DFT results

compound	symmetry	system	functional	remark	result
InAlGa2Sb3As	Pm	-	PET-OMat-S (machine-learned potential)	-	elastic Debye temperature 235.1 K
CdPt5Sb	P4/mmm, No. 123	-	PET-OMat-S (machine-learned potential)	-	elastic constant C44 58.26 GPa; Poisson's ratio (Hill average) 0.362; longitudinal speed of sound in a polycrystal 3.838 km/s; transverse speed of sound in a polycrystal 1.784 km/s; elastic Debye temperature 228.6 K
La2Ag2O5	C2/m, No. 12	under 8 GPa	HSE12s	-	computed band gap 0.00 eV
SrMgAl4	P6/mmm	-1% uniaxial strain along [11-20]	HISS	-	computed band gap 0.00 eV
Zn3In3AsP2Te3	Cm, No. 8	-	HISS	-	longitudinal speed of sound in a polycrystal 4.368 km/s; transverse speed of sound in a polycrystal 2.407 km/s; elastic Debye temperature 265.5 K
CaLaNi2As2	P-3m1	-	MS1	doubtful: it includes the strain energy of another functional's geometry	formation energy -0.95 eV/atom
LiCaAs	P4/nmm, No. 129	-	HSE03	-	computed band gap 1.61 eV
Cd4HgSe2Te3	Imm2, No. 44	-	r²SCAN	-	formation energy -0.56 eV/atom